Simulation summary

crystal & space group & system & functional & substitutional energy [eV] \\
\hline
monoclinic MoNbS2Se2 & Pm, #6 & As incorporated on the Se sublattice (As_Se) (site 4 of 4), 1 in 8 & rVV10 & 1.5 \\